First-principles data

Calculations on ordered GaTe0.5Se0.25S0.25 (space group R3m, rhombohedral) with r²SCAN+D3(BJ) yield a single-crystal elastic constant C13 of 10.40 GPa, a single-crystal elastic constant C33 of 30.18 GPa, a single-crystal elastic constant C44 of 9.73 GPa and a Poisson's ratio (Voigt–Reuss–Hill average) of 0.235.
Calculations on Zr2Si (space group P63/mmc, hexagonal) with HSE06 (remark: doubtful: it includes the strain energy of another functional's geometry) yield an E − E(I4/mcm) of 214.1 meV/atom.